Simulation summary

r2SCAN+rVV10 run on Pt(001)/P4mm-BaTiO3(001)/Pt(001) junction in short circuit, 17 cation planes thick, ending in BaO, fcc Pt strained to fit the film, abrupt single-domain model, with Sr in place of all the outermost cations at its top interface, polarized toward the top interface, planes counted from the interface that the polarization points away from (remark: not checked against measurements) finished: cation–anion polar displacement along the film normal in cation plane 13 = 0.12 Å, cation–anion polar displacement along the film normal in cation plane 14 = 0.14 Å, cation–anion polar displacement along the film normal in cation plane 15 = 0.13 Å, cation–anion polar displacement along the film normal in cation plane 16 = 0.14 Å, cation–anion polar displacement along the film normal in cation plane 17 = -0.06 Å
r2SCAN+rVV10 run on Cu(001)/P4mm-PbTiO3(001)/Cu(001) junction in short circuit, 16 cation planes thick, ending in TiO2 below and PbO above, fcc Cu strained to fit the film, abrupt single-domain model, polarized toward the top interface, reached by spontaneous reversal from the opposite polarity, planes counted from the interface that the polarization points away from (remark: not checked against measurements; the electrode is strained by up to 8.7%) finished: cation–anion polar displacement along the film normal in cation plane 13 = 0.29 Å, cation–anion polar displacement along the film normal in cation plane 14 = 0.39 Å, cation–anion polar displacement along the film normal in cation plane 15 = 0.30 Å, cation–anion polar displacement along the film normal in cation plane 16 = 0.36 Å